{"formula": "paraelectric LiO₃Ta", "case": "uniaxial [0001] strain of -1%", "xc": "HSE06@PBE", "remark": "doubtful: the step to a band edge, which was taken from another method's bands, may not hold here", "theoretical band gap E_g [eV]": 5.2, "experiment": "unstrained LiO3Ta (R3c): band gap = 4.7 eV"}